Computed values

| compound | symmetry | case | functional | remark | result |
|---|---|---|---|---|---|
| hydroxylated (101) face of α-cristobalite SiO$_2$ with 4.9 OH nm⁻² present as single silanols | - | band of the Si-O stretch of OH bonded to Si (mixed with the motion of the slab's own bonds; the higher in wavenumber of 2 such; one mode per cell) at the reacting site after the step O-HfCl3* + H2O2 → O-HfCl2(OOH)* + HCl (earlier: HfCl4 binds at O-H and loses Cl as HCl), A$_{cell}$ = 1.6 nm² | rev-vdW-DF2 | the product may have lower forms | mean length of the stretching bonds 1.625 Å |
| an extra Ni atom in amorphous SiOₓ with x = 1.75 | - | mean over cells' lowest sites | r2SCAN+rVV10 on r2SCAN geometries | not checked against measurements; the glass is a bond-switching model; charge or spin leaves the guest in some cells; an electronic state is unsure; inside a band | transition level above valence band (+3/+2) -0.95 eV |
| rearranged form of bare monoclinic HfO2(001), then modified (O replaced by 2 Cl: 2.8 per nm²) | - | recoil ejection of Cl from the surface, kick along the outward normal to the Cl atom, which has 3 Cl-Hf bonds to the surface and lies 2.26 Å below the highest atom, 1.06 nm² cell at 0 K | PBEsol on r2SCAN geometries | not checked against measurements | frozen-atom removal energy (to take neutral Cl far away with every atom frozen) 5.82 eV |
| a shorted capacitor of polar (Pca21) Hf0.5Zr0.5O2 (001) between Ti-ended TiN(111) electrodes | - | 8 cation planes thick, ordered alloy, rock-salt TiN strained to fit the film, abrupt single-domain model, polarization counted from cubic fluorite, with 1/6 O removed for each outermost cation at its top interface | PBEsol on r2SCAN+rVV10 geometries | not checked against measurements; a band edge is near the Fermi level in r2SCAN+rVV10, so carriers may spill into the film; electrons in the film probably pin an interface's barrier | difference between the polarities in the two interfaces' mean electron barrier (polarized up minus down) -0.04 eV |
| SiO2 on Si0.5Ge0.5(001) strained to Si | - | Si dangling bond (backed by two Si and one Ge, a model of the Pb1 centre) near the interface, 1.0 Å into the Si0.5Ge0.5 from interface 1, total charge -1, reaction: Si-H → bare Si + H in a nearby bond | r2SCAN | one path at one site in one model; the bonds that change differ from those named; the same calculation in HSE06 missed its lab check | reverse barrier 0.30 eV |
| amorphous mixed oxide of indium, gallium and zinc in the atomic proportions 3:2:1 | - | Ga atom (bonded to 4 O; 3.96 Å from the defect) at an O vacancy holding one H (charge +1; as H on metal; the missing O was bonded to 1 In, 1 Ga and 2 Zn; nearest metals In at 2.0 Å, Zn at 2.1 Å, Zn at 2.3 Å, Ga at 2.5 Å and In at 3.6 Å) | r2SCAN | not checked against measurements; a learned potential made the glass; includes a lasting rearrangement of the glass; without the cell's charged background, about 0.2 eV higher per unit of positive charge; with the core hole its sign may differ | initial-state Ga 1s binding-energy shift (relative to its element's mean in the defect-free film) 0.33 eV; initial-state Ga 1s binding-energy shift (relative to the same atom without the defect) 0.11 eV |
| reaction Ru(chd)(CO)3* → Ru(CO)3* + chd* on Ru(10-15) precovered with 5.9 O per nm² | - | 1.69 nm² cell, chd: 1,3-cyclohexadiene | harmonic transition-state theory on rev-vdW-DF2 | this method missed its lab check on clean surfaces' barriers; a ligand is bound by another atom than usual; the layer rearranges into a higher form than its reference, and a lower one may exist; an adsorbed state may be short-lived; the barrier may be far too high, as the path may not begin at the reactant's lowest pose; the search may have missed a lower arrangement of the layer; DFT didn't follow the whole path; may be too fast, as any rise to the separated fragments isn't counted | log10 of the forward rate constant in s⁻¹ (200 °C) -0.9; log10 of the forward rate constant in s⁻¹ (300 °C) 1.8; log10 of the forward rate constant in s⁻¹ (400 °C) 3.7 |
| SiC (carborundum) | P6$_3$mc, No. 186 | Cl_C at the Si-core 90° Shockley partial in the basal plane, 4H polytype, Burgers vector 1/3⟨1-100⟩, line along ⟨11-20⟩, glide plane (0001), core structure: glide set, with the single-period reconstruction, one defect per 12.3 Å of line | r2SCAN | not checked against measurements | transition level above the bulk valence band (+3/+1, at the core) 0.98 eV; transition level above the bulk valence band (+3/+2, in the bulk) 1.36 eV; transition level above the bulk valence band (+2/+1, in the bulk) 1.81 eV; transition level above the bulk valence band (+1/0, in the bulk) 2.05 eV; transition level above the bulk valence band (0/-1, in the bulk) 2.45 eV |
| reaction PH* → H* + P* on Al/Cu-terminated θ-CuAl2(101) | - | - | RPBE//rev-vdW-DF2 | not checked against measurements | reaction energy (each species adsorbed separately) -0.25 eV |
| Si(111) with every atop Si site capped by one H atom | - | ordered monolayer of the alkene C13H24 (Si-H* + R-CH=CH2 → Si-CH2CH2R*, R = undec-10-enyl) | BEEF-vdW on rev-vdW-DF2 geometries | this kind of calculation missed its lab check | packing density with the lowest energy per molecule (out of 3.13, 3.91 and 5.21) 3.91 molecules/nm² |
| amorphous mixed oxide of indium, gallium and zinc in the atomic proportions 10:1:1 | - | O atom (bonded to 3 In; 2.74 Å from the defect) at an O vacancy holding two H (charge +2; as one H on metal and a hydroxyl; the missing O was bonded to 2 In and 1 Ga; nearest metals Ga at 1.8 Å, In at 2.0 Å, In at 2.3 Å, In at 3.2 Å and In at 3.5 Å) | r2SCAN | such values missed their lab check; a learned potential made the glass | quadrupole coupling C_Q of ¹⁷O 4.27 MHz; field-gradient asymmetry η 0.49 |
| Nb$_2$N (niobium subnitride) | P$\bar{3}$1m, No. 162 | Sc on the Nb site ($\mathrm{Sc_{Nb}}$) | optB86b-vdW on r2SCAN geometries | not checked against measurements | solution energy (against bulk Sc and bulk Nb) -0.70 eV |
| non-crystalline Ga-Zn oxide of metal composition Ga:Zn = 5:1 | - | Ga atom (with a share of the trapped electrons; neighbours O at 1.84, 1.87 and 1.98 Å; nearest metal Ga at 2.43 Å; 1.54 Å from the defect) at an O vacancy holding one H (charge -1; as H on metal; the missing O was bonded to 3 Ga; nearest metals Ga at 1.5 Å, Ga at 1.5 Å, Ga at 1.8 Å, Ga at 3.3 Å and Ga at 3.5 Å) | HSE06 on r2SCAN geometries | such values missed their lab check; a learned potential made the glass; metals trap two of the electrons | quadrupole coupling C_Q of ⁷¹Ga 21.4 MHz; field-gradient asymmetry η 0.76 |
| single Hf atom on free-standing ML 1T-HfS$_2$ with a top-bottom S vacancy pair at the shortest possible separation | - | where the adatom comes to rest | r2SCAN+rVV10 | - | Bader charge of Hf 1.20 e; Hirshfeld moment of Hf 0.05 μB; net spin moment 2 μB; shortest Hf-S distance 2.39 Å; shortest Hf-Hf distance 3.02 Å |
| O vacancy near the interface of orthorhombic Hf$_{0.5}$Zr$_{0.5}$O$_2$(100) on amorphous Al$_2$O$_3$ | - | o-Hf$_{0.5}$Zr$_{0.5}$O$_2$, 2.1 Å from interface 1, 2×Hf + 1×Zr coordination | HSE06 | one site in one model; a metastable level; this method missed its lab check | vertical level above valence band of orthorhombic Hf0.5Zr0.5O2 (charge -1 to 0) 4.34 eV; relaxation energy after the vertical transition (charge -1 to 0) 1.17 eV; mass-weighted displacement ΔQ between the charge states (0/-1) 4.2 amu^½ Å |
| bare Ir(111) | - | band of the symmetric Ir-Si stretch of SiH bonded to three Ir (one mode per cell) at the reacting site after the step SiH3* → SiH2* + H* (earlier: SiH4 dissociates at its bond to H), 1.0 nm² cell | r2SCAN+rVV10 | not checked against measurements; one H had left the Si atom beforehand, which the equation doesn't show; the product may have lower forms | infrared intensity (per cell, field normal to the surface) 6.0 km/mol |
| cubic indium monophosphide | F$\bar{4}$3m, No. 216 | complex formed by Cd on the In site and a H interstitial defect ($\mathrm{Cd_{In}}$–$\mathrm{H_{i}}$), charge 0, atom: P with 1 H at 1.41 Å and 3 In at 2.57 Å, 1.4 Å from the defect | HSE06 ΔSCF on r2SCAN geometries | such values missed their lab check, which had only other elements; one k-point can split like atoms by about 0.3 eV | core-level P 2p binding-energy shift (relative to the perfect crystal) 0.65 eV |
| hexagonal gallium mononitride | - | complex formed by In on the Ga site and a vacancy on the Ga sublattice ($\mathrm{In_{Ga}}$–$\mathrm{V_{Ga}}$), charge -2, spin 1/2, about Cs symmetry, nucleus: Ga with 4 N at 1.85 to 1.99 Å, 3.84 Å from the atom with the most spin, mean of 2 alike | PBEsol on HSE06 geometries | the isotropic part lacks core polarization | isotropic ⁶⁹Ga hyperfine coupling a -20.3 MHz; axial ⁶⁹Ga hyperfine coupling b (A∥ = a + 2b) 0.44 MHz |
| Al(C2H5)3 adsorbed on Al/Ni-terminated NiAl(110) precovered with 3.0 (EtCp) per nm² | - | 1.64 nm² cell | rev-vdW-DF2 | it may split as it lands | longest Al-C bond length within the adsorbate 2.01 Å; longest C-C bond length within the adsorbate 1.54 Å |
| hydroxylated monoclinic ZrO2(-111), with 4.5 bridging OH per nm² | - | C atom (in C6H18N3O3Zr; bonded to 2 H, N and O) of the adsorbed product of the step O-Zr(NMe2)3* + O3 → O-Zr(NMe2)2(NMeCH2-OOOH)* (earlier: Zr(NMe2)4 binds at O-H and loses NMe2 as HNMe2), coverage 0.75 per nm² | r2SCAN ΔSCF on r2SCAN+rVV10 geometries | not checked against measurements; the product may have lower forms | core-level C 1s binding-energy shift (relative to C bonded to 3 H and N in gaseous Zr(NMe2)4, a mean over 8 such atoms) 0.89 eV; initial-state part of the C 1s shift (relative to C bonded to 3 H and N in gaseous Zr(NMe2)4, a mean over 8 such atoms) 2.14 eV; final-state (screening) part of the C 1s shift (relative to C bonded to 3 H and N in gaseous Zr(NMe2)4, a mean over 8 such atoms) -1.25 eV |
| surface reaction SiH$_3$Cl_ad → SiH$_2$Cl_ad + H_ad on Si-terminated Mo$_3$Si(110) in the presence of 5.9 coadsorbed I per nm² | - | lateral cell area: 1.35 nm² | RPBE//rev-vdW-DF2 | not checked against measurements | reaction energy (each species adsorbed separately) 1.38 eV |
| reaction 2 MoOCl4(g) + 4 SiH3Cl(g) → MoSi2(s) + MoO2Cl2(g) + 2 SiCl2(g) + 3 Cl2(g) + 6 H2(g) | - | - | RPBE//rev-vdW-DF2 | this method missed its lab check, putting depositions too far uphill | electronic reaction energy 7.22 eV; reaction free energy with each gas at 1 bar (200 °C) 3.46 eV; reaction free energy with each gas at 1 bar (300 °C) 2.75 eV; reaction free energy with each gas at 1 bar (400 °C) 2.05 eV |
| SiH(CH$_3$)$_3$(ads) on Mo(110) with an initial acetylacetonate coverage of 2.3 per nm² | - | 1.75 nm² cell, acac: acetylacetonate | optB88-vdW//rev-vdW-DF2 | the same calculation in rev-vdW-DF2 missed its lab check on clean surfaces; an adsorbed state may be short-lived; it may split as it lands; the layer has a lower arrangement that the search missed; the clean surface's cell may differ in width | change in adsorption energy from the clean surface (positive if weaker) -0.11 eV |
| Ti$_2$AlC | P6$_3$/mmc, No. 194 | Ga diffusion by exchange with a vacancy, on the Al sublattice, in a pair with one Al vacancy | r2SCAN | - | Bader charge of Ga (in the lowest state) -1.21 e; magnetic moment of Ga (in the lowest state) 0 μB; relaxation volume (in the lowest state) -1.0 Å³; shortest Ga-Ti distance (in the lowest state) 2.85 Å; shortest Ga-Al distance (in the lowest state) 3.05 Å |